intermetallic NiAuSn [I4/mmm, tetragonal] by MACE-MPA-0 (machine-learned potential) => frequency of the lowest Γ-point optical mode (negative values denote imaginary frequencies) 56.04 cm⁻¹
ruthenium diselenide [P42/mnm, tetragonal] by HSE12s => frequency of the lowest Γ-point optical mode (negative values denote imaginary frequencies) -56.06 cm⁻¹
monoclinic silver(I) carbonate by HSE06 => frequency of the lowest Γ-point optical mode (negative values denote imaginary frequencies) 18.56 cm⁻¹
Cs2MgH4 (cesium magnesium hydride) [I4/mmm, tetragonal], (100) biaxial strain, ε = +1.2% by GGA-PBEsol => frequency of the lowest Γ-point optical mode (negative values denote imaginary frequencies) 61.30 cm⁻¹, average ε∞ 3.806, orientationally averaged refractive index in the long-wavelength limit 1.951